- TaB2 (P6/mmm), O migration by the interstitial mechanism: RPBE on rescaled r2SCAN geometries (remark: not checked against measurements; the real crystal is probably full of vacancies, unlike this ideal one; a lower path may have been missed) diffusion barrier in the (001) plane without zero-point correction 0.84 eV, diffusion barrier in the (001) plane with r2SCAN zero-point correction 0.79 eV
- bixbyite In2O3 (#206), Hf at the In position adjacent to Mg at the In position, charge +1, spin 1/2, on the In site with 6 O at a mean 2.18 Å and the In site with 6 O at a mean 2.19 Å, about C1 symmetry, nucleus: In with 5 O at 2.09 to 2.19 Å, 2.58 Å from the atom with the most spin: r2SCAN on HSE06 geometries (remark: the isotropic part lacks core polarization) indium-115 isotropic HFC constant -200 MHz, axial component of the ¹¹⁵In hyperfine tensor, (A∥ − a_iso)/2 1.55 MHz
- Nb4N3 (#139), Re at the Nb position, lowest-energy inequivalent site, rich limits bounded by the elemental phases or spontaneous vacancy formation, competing compounds not considered: RPBE on r2SCAN geometries (remark: not checked against measurements) Re impurity formation energy in the Nb-rich limit, referenced to bulk Re 2.01 eV, Re impurity formation energy in the N-rich limit, referenced to bulk Re 0.64 eV
- perovskite BaZrO3 supercell of 8 formula units with 1 Zr replaced by In and another 1 by Ta, most stable ordering identified (P-1), optimized at zero stress: PBEsol (remark: not checked against measurements; its symmetry isn't settled) lowest Γ-point optical phonon frequency (40-atom cell, no LO-TO splitting) 15 cm⁻¹, maximum zone-center optical frequency ω_max for the 40-atom cell excluding LO-TO splitting 796 cm⁻¹